formula & symmetry & system & method & electronic density of states near the Fermi level (within about 0.2 eV) [states/eV per atom] & strain energy E_s [meV per atom] & average in-plane stress (σ_xx + σ_yy)/2 (tensile > 0) [GPa] \\
\hline
Ni₂In₃ & P3̄m1 & +2% biaxial strain in the (11-20) plane, other dimensions held & DFT (PBEsol) & 0.341 & 10.44 & 4.610 \\